{"compound": "Re4YSi2", "space_group": "P4_2/mnm", "method": "r2SCAN, for its lowest face", "γ_s [J m⁻²]": 2.42, "electron work function [eV]": 4.42}